Computed values

rev-vdW-DF2 gives the transfer of one hydrogen atom from adsorbed CH<sub>3</sub>CHCH<sub>2</sub> to the Mo/N-terminated β-Mo<sub>2</sub>N(001) surface to leave adsorbed CH<sub>3</sub>CHCH (remark: this method missed its lab check) an E<sub>TS</sub> − E<sub>IS</sub>, with the adsorbed reactant as initial state of 0.49 eV and a transition-state energy relative to the gas-phase reactant of -1.03 eV.
optB88-vdW//rev-vdW-DF2 predicts that the reaction (MeCp)* → cyclo[C(CH2)CHCHCHCH]* + H* on Ru(0001) (remark: the same calculation in rev-vdW-DF2 missed its lab check) has an E<sub>TS</sub> − E<sub>IS</sub>, with the adsorbed reactant as initial state of 0.29 eV.
rev-vdW-DF2 predicts that the reaction CHC* → C2* + H* on N-terminated ε-TaN(10-11) (remark: this method missed its lab check) has an E<sub>TS</sub> − E<sub>IS</sub>, with the adsorbed reactant as initial state of 0.94 eV.
rev-vdW-DF2 gives the reaction HCO* → CO* + H* on Ir(111) (remark: this method missed its lab check) an E<sub>TS</sub> − E<sub>IS</sub>, with the adsorbed reactant as initial state of 0.51 eV.